1. beta-GaS (P63/mmc), [1-100]–[0001] shear strain: +1.2%: DFT (LDA) E(ε) − E(0) 0.118 meV/atom, shear stress component 0.152 GPa